Simulation summary

Q: What does PBE0-D3(BJ)//ωB97X-D3(BJ) give for the gas-phase ligand exchange PtH(MeCp)(CH3)2 + AlH3 → PtH2(MeCp)(CH3) + AlH2(CH3) (remark: not checked against measurements)?
A: The enthalpy of the singlet transition state for step 1 of 2 relative to the separated reactants at 298 K is 16.2 kJ mol⁻¹.